When triclinic Ga5AlB6O18 (P-1, no. 2) (gap: G0W0, wavelength: 265, thickness: 500) is calculated with r2SCAN with independent particles and G0W0's gap, at 265 nm, the sub-direct-gap refractive index n(265 nm) is 1.81 and the birefringence at 265 nm (if below the direct band gap) is 0.092.